Calculated properties

r2SCAN meta-GGA predicts that an O atom (neighbours Zn at 2.04 Å (which has 4 O), In at 2.11 Å (4 O), In at 2.16 Å (5 O), In at 2.22 Å (6 O); 3.15 Å from the defect) at an O vacancy (charge +1; the missing O was bonded to 1 In and 2 Ga; nearest metals Ga at 2.2 Å, In at 2.3 Å, Ga at 2.9 Å, In at 2.9 Å and Zn at 3.6 Å) in amorphous-phase InGaZnO4 (remark: a learned potential made the glass; this form is never the stable one in HSE06) has a net s spin on the atom (in its PAW sphere) of 0.005 electrons and a net p spin on the atom (in its PAW sphere) of 0.053 electrons.
RPBE ΔSCF on r2SCAN+rVV10 geometries predicts that a surface Ru atom (bonded to 9 Ru, and to O of the adsorbate; 1.2 Å below the adsorbate-free surface's top heavy atom; one of 2 alike) beside reacted MoO2Cl2 (split into ClMoO2 (on O and Ru) and Cl (on Ru)) on (2×2)-O/Ru(0001) (0.25 ML, hcp hollow) (coverage 0.99 per nm²) (remark: its lab check passed, but had no case like this; other products may be lower) has a core-level Ru 3d5/2 binding energy (from the Fermi level, calibrated to one measured line) of 279.93 eV and a core-level Ru 3d5/2 binding-energy shift (relative to the substrate's own line) of -0.07 eV.
transition-state theory on ωB97M-V//r2SCAN+rVV10 gives the reaction Mo(CO)6 → Mo(CO)5* + CO at a full inhibitor layer of 2,2,6,6-tetramethyl-3,5-heptanedione (enol) (bound by Hthd + OH* → C11H19O2* + H2O; 1.4 per nm²) on amorphous SiO2 film surface with an areal OH density of 4.1/nm² (1.45 nm² cell, gas at 10 Pa) (remark: not checked against measurements; an unconfirmed saddle; one patch of a glass that a learned potential made; the reference layer relaxed to a lower form; the separated products may be too high; the slab has a lower form; with estimated vibrations) a log10 of the net rate per site in s⁻¹, ignoring competing reactions (150 °C) of -12.7, a log10 of the net rate per site in s⁻¹, ignoring competing reactions (250 °C) of -10.4 and a log10 of the net rate per site in s⁻¹, ignoring competing reactions (350 °C) of -8.7.
r2SCAN meta-GGA predicts that a (100) slab of cubic NiAl (Pm-3m) (17.2 Å slab, relaxed in the 1×1 cell, cut between atomic planes 1.43 Å apart, with Ni outermost on one side and Al on the other, on the side cut with Ni outermost, for the outermost Ni atom) (remark: r2SCAN probably overstates the clean faces' magnetism) has an outward displacement from the bulk site of -0.10 Å, a lateral displacement from the bulk site of 0.00 Å, a Bader charge of -1.12 e and a shortest Ni-Al distance of 2.395 Å.
r2SCAN meta-GGA predicts that a complex of a gallium monovacancy and oxygen substituting for arsenic (V_Ga–O_As) in GaAs (charge -2) (remark: such values missed their lab check; one k-point can split like atoms by about 0.3 eV) has an initial-state As 3d binding-energy shift from the perfect crystal (mean over 3 atoms 3.0 Å from the defect's centre) of -1.15 eV and an initial-state As 3d binding-energy shift from the perfect crystal (mean over 3 atoms 4.8 Å from the defect's centre) of -0.30 eV.
optB88-vdW//rev-vdW-DF2 gives Co/Si-terminated CoSi(100) with adsorbed SiHCH3 (remark: the same calculation in rev-vdW-DF2 missed its lab check; some starts fell apart, so it may be short-lived) a formation energy (against CH4(g), SiH4(g) and H2(g)) of -0.66 eV.
B2GP-PLYP-D3(BJ)//ωB97X-D3(BJ) gives the gas-phase dissociative ionization e⁻ + IrMeF2 → IrF2⁺ + CH3 + 2 e⁻ (remark: not checked against measurements) a thermochemical threshold energy at 0 K of 13.09 eV.
rev-vdW-DF2 predicts that a bilayer of H-MoSTe (S-Mo-Te from the bottom) on MoSe2 in AbA BaB stacking (sites lettered from the bottom, anions in capitals, strained to a common lattice) (remark: not checked against measurements) has an electrostatic potential step (vacuum above minus below) of 1375.1 mV, an interlayer shear mode of rigid layers of 16.6 cm-1 and an interlayer breathing mode of rigid layers of 31.8 cm-1.
transition-state theory on r2SCAN+rVV10 gives trichloro(cyclopentadienyl)hafnium adsorbed on a full inhibitor layer of (dimethylamino)trimethylsilane (bound by SiMe3(NMe2) → SiC5H14N* + ½ H2; 2.0 per nm²), less one molecule per cell, on clean W(110) (1.48 nm² cell, gas at 10 Pa) (remark: not checked against measurements; with estimated vibrations) a log10 of the equilibrium fractional coverage by the intact molecule, ignoring reactions (250 °C) of 0.0.
HSE06 (relaxed in HSE06) predicts that O-site vacancy in amorphous quaternary In–Ga–Zn–O, In:Ga:Zn = 10:1:1 (Fermi level at the conduction band minimum, against ½O2) (remark: a learned potential made the glass; not checked against measurements; some of its traps are shallow in r2SCAN, and may ionise in a larger cell) has a standard deviation over sites of the formation energy (charge 0) of 0.44 eV.
r2SCAN+rVV10 gives layered hexagonal (held flat) Al0.83Sc0.17N with In on 8.33% of the cation sites (stress-free, one quasi-random Al36Sc8In4N48 cell) a mean Bader charge of Al of 2.51 e, a mean Bader charge of In of 1.63 e, a mean Bader charge of Sc of 1.89 e and a mean Bader charge of N of -2.34 e.
PBE0-D3(BJ) predicts that the gas-phase reaction WCl5Br → WCl5 + Br has a W-Br distance to the leaving ligand in the reactant of 2.439 Å, a total Wiberg-Mayer bond order to the leaving ligand of 0.98, a relaxed force constant of the bond that breaks of 184 N/m, a Bader charge on the leaving ligand in the reactant of -0.36 e and an electronic dissociation energy to unrelaxed fragments of 271 kJ/mol.
harmonic transition-state theory on rev-vdW-DF2 gives the reaction CuI* → Cu* + I* on Al-terminated θ-CuAl2(001) precovered with 10.9 Al per nm² (1.46 nm² cell) (remark: this method missed its lab check on clean surfaces' barriers; an adsorbed state may be short-lived; it may split as it lands; the saddle has no imaginary mode on a rigid slab) a log10 of the forward rate constant in s⁻¹ (200 °C) of 10.5, a log10 of the forward rate constant in s⁻¹ (300 °C) of 10.8 and a log10 of the forward rate constant in s⁻¹ (400 °C) of 11.1.
r2SCAN meta-GGA predicts that a complex of silicon substituting for aluminum and carbon substituting for aluminum (Si_Al–C_Al) in corundum (Al2O3) (charge +2, C3 symmetry, local vibrational mode: the 2nd highest of 2, mostly of atoms other than the defect's C and Si) has a share of the mode's kinetic energy (on an O 1.30 Å from the defect's C, the highest in share of 3 such) of 0.33, a share of the mode's kinetic energy (on an O 1.30 Å from the defect's C, the 2nd highest in share of 3 such) of 0.33 and a share of the mode's kinetic energy (on an O 1.30 Å from the defect's C, the 3rd highest in share of 3 such) of 0.33.
rev-vdW-DF2//r2SCAN+rVV10 gives the reaction N(surface) + O2(g) → 2 O(surface) + 1/2 N2(g) on formerly bare TiN(100) after exchanging 2.8 N per nm² for O at 2 O per N (0.71 nm² cell) (remark: not checked against measurements; a rebuilt layer, which a real surface needn't reach) a mean reaction energy (from zero up to this coverage) of -5.38 eV.
r2SCAN ΔSCF predicts that a Hf atom (bonded to 7 O at 2.05 to 2.22 Å; 5.3 Å into the monoclinic HfO2(010) from the electrode's outer plane) in a stack of monoclinic HfO2(010) between Pt(111) electrodes (remark: atoms' shifts narrowly missed their lab check; one small model of the interface; the oxide's binding energies are probably too high) has a difference of the Hf 4f binding energy from that of gaseous HfF4 (the solid's counted from the Fermi level, and the gas's from the vacuum level) of -9.05 eV.
r2SCAN meta-GGA predicts that cubic C (Fd-3m) (in tension along [100], other stresses relaxed) has a distance between the C-C neighbours that the load stretches most (at 0% tensile strain) of 1.541 Å, a distance between the C-C neighbours that the load stretches most (at 1% tensile strain) of 1.545 Å, a distance between the C-C neighbours that the load stretches most (at 2.5% tensile strain) of 1.552 Å, a distance between the C-C neighbours that the load stretches most (at 5% tensile strain) of 1.564 Å, a distance between the C-C neighbours that the load stretches most (at 7.5% tensile strain) of 1.576 Å and a distance between the C-C neighbours that the load stretches most (at 10% tensile strain) of 1.590 Å.
harmonic transition-state theory on r2SCAN+rVV10//rev-vdW-DF2 gives Pt(CO)2* → Pt(CO)* + CO* on Si-terminated PtSi(011) (b < a < c) (remark: the same calculation in rev-vdW-DF2 missed its lab check on barriers) a log10 of the forward rate constant in s⁻¹ (200 °C) of 4.4, a log10 of the forward rate constant in s⁻¹ (300 °C) of 5.8, a log10 of the forward rate constant in s⁻¹ (400 °C) of 6.7 and a log10 of the backward rate constant in s⁻¹ (300 °C, per site at unit coverages) of 8.1.
RPBE//rev-vdW-DF2 predicts that the reaction Al(Me-amd)I2* → AlI2* + Me-amd* on Al/Co-terminated CoAl(110) (Me-amd: N,N'-dimethylacetamidinate) (remark: this method puts whole depositions too far uphill; an adsorbate has partly split; a bond is so stretched that an adsorbate may be little more than its pieces) has a reaction energy (each species adsorbed separately) of 0.71 eV.
r2SCAN+rVV10 predicts that Zr(NEtMe)4 adsorbed on hydroxylated monoclinic ZrO2(-111), with 4.5 bridging OH per nm² (coverage 0.75 per nm², intact) (remark: not checked against measurements; a bond of the surface opens) has an adsorption energy (negative if bound) of -2.27 eV.
ωB97M-V//ωB97X-D3(BJ) gives the gas-phase fragmentation of precursor ion CHF2CN⁺ to product ion CHF2⁺ and neutral CN (parent molecule: difluoroacetonitrile) (remark: not checked against measurements) a dissociation energy at 0 K of 0.66 eV.
RPBE//rev-vdW-DF2 gives Al(CH3CH(CH2)CH3)Cl adsorbed on Al-terminated γ-TiAl(110) (remark: the same calculation in rev-vdW-DF2 missed its lab check) a formation energy (against Al(s), CH4(g), HCl(g) and H2(g)) of 1.41 eV.
r2SCAN on HSE06 geometries gives a complex of a nitrogen monovacancy and carbon substituting for nitrogen (V_N–C_N) in AlN (charge +1, spin 1/2, about Cs symmetry, nucleus: N with 4 Al at 1.89 to 1.92 Å, 3.7 Å from the atom with the most spin) a quadrupole coupling eQVzz/h of ¹⁴N of 0.64 MHz and a net spin on the atom (in its Voronoi cell) of 0.035 electrons.
ωB97X-D3(BJ) gives gaseous SiHCl2SiHI2 a dipole moment of 0.48 D.